InGaZnO₄ in the amorphous phase, In atom (bonded to 4 O; 3.37 Å from the defect) at an O vacancy (charge +2; the missing O was bonded to 2 In and 1 Ga; nearest metals Ga at 2.1 Å, In at 2.5 Å, In at 2.5 Å, Ga at 2.6 Å and Ga at 3.3 Å) | LAK on r2SCAN geometries (remark: such values missed their lab check, which had only other elements; a learned potential made the glass; the sign means little, as η is near 1) | ¹¹⁵In NQCC (C_Q): 176 MHz